First-principles data

Q: What does hybrid DFT (HSE06) give for HfVS2Te2 in P-6m2, hexagonal (using the HfMoS2Te2 cell parameters)?
A: The net magnetization is 0.17 Bohr magnetons per atom.

Q: What does vdW-DF-C09 give for LiNi in R-3m, rhombohedral (using the MgNi cell parameters)?
A: The net magnetization is 0.06 Bohr magnetons per atom.